Calculated properties

Mn2FeGa3 (space group C2/m) by r2SCAN meta-GGA -> max. atomic moment 3.42 μ_B, magnetization 0.00 T, unsigned degree of spin polarisation at EF 0.00 %, energy change from FM to the most stable non-FM ordering -57 meV per magnetic atom